According to SG4, AgAuIn4 [I422] has a formation energy referenced to the I4/mcm phases of AgIn2 and AuIn2 of -6.119 meV per atom.